P2SbSe6Tl in P21 by r²SCAN+rVV10 shifted to the HSE06 gap -> refractive index at long wavelengths 3.01, electronic permittivity 9.04, refractive index at 589 nm 3.56, birefringence at long wavelengths 0.266, birefringence at 589 nm 0.437, onset of direct absorption at 1 per μm 2.24 eV
O4Sc2Sr in C2/c by r²SCAN shifted to the HSE06 gap -> refractive index at long wavelengths 1.93, electronic permittivity 3.71, refractive index at 589 nm 1.96, birefringence at long wavelengths 0.020, birefringence at 589 nm 0.022, Abbe number 40
C3H6IN3S2 in C2/c by r²SCAN+rVV10 shifted to the HSE06 gap -> refractive index at long wavelengths 1.94, electronic permittivity 3.74, refractive index at 589 nm 2.01, birefringence at long wavelengths 0.369, birefringence at 589 nm 0.425, Abbe number 17
Ag3S4Ta in P-43m by r²SCAN+rVV10 shifted to the HSE06 gap -> refractive index at long wavelengths 2.27, electronic permittivity 5.14, refractive index at 589 nm 2.40, Abbe number 12, onset of direct absorption at 1 per μm 3.30 eV, calculated onset above band gap 0.53 eV